DFT results

LaTi2GaC (P4/mmm) by r²SCAN (remark: doubtful: the cells may be in different spin or electronic states, so their differences needn't come from the stated change; without LO-TO splitting) → top zone-centre optical mode 505 1/cm
LuAlTa2O8 (Cmmm) by GGA-PBEsol (remark: without LO-TO splitting) → top zone-centre optical mode 821 1/cm
rock salt TaC (Fm-3m), -1.5% axial strain in the [111] direction by GGA-PBEsol (remark: without LO-TO splitting) → top zone-centre optical mode 571 1/cm
VCo3Al2 (P4/mmm) by r²SCAN (remark: without LO-TO splitting) → top zone-centre optical mode 364 1/cm